Compound	Space group	System	Theory	Remark	Formation enthalpy [eV/atom]
RbNiFeAs2 (rubidium nickel iron arsenide)	I-4m2	-	SevenNet-0 (machine-learned potential)	-	-0.40
tetradymite-type Sb2SeTe2	-	sheet, 1 ML	r²SCAN+D4	-	-0.15
ZrCoNiSi2 (zirconium cobalt nickel silicide)	I-4m2	-	MACE-MPA-0 (machine-learned potential)	-	-0.81
intermetallic Pd3Au2CuSn6	P-3m1	-	WC	doubtful: it includes the strain energy of another functional's geometry	-0.35
TiCrI6 (titanium chromium iodide)	R3	sheet, 1 ML	r²SCAN+rVV10	doubtful: it includes the strain energy of another functional's geometry	-1.01
Y5Sc3In4N12	I-4m2	-	MACE-MPA-0+D3(BJ) (machine-learned potential)	-	-1.22
NbMo3Se8	Pmm2	-	RPBE	doubtful: it includes the strain energy of another functional's geometry	-0.62
Al2Ga2InYN6	P1	-	LDA	doubtful: it includes the strain energy of another functional's geometry	-1.11
RuIr	P-6m2	-	GGA-PBE	doubtful: it includes the strain energy of another functional's geometry	-0.02
Li2TaNbO6 (lithium tantalum niobium oxide)	R3	-	GGA-PBE	doubtful: it includes the strain energy of another functional's geometry	-2.67
TiZrSe3S	Amm2	-	GGA-PBE	doubtful: it includes the strain energy of another functional's geometry	-1.11
Na2PtAs2 (sodium platinum arsenide)	Cmcm	-	GGA-PBEsol	doubtful: it includes the strain energy of another functional's geometry	-0.39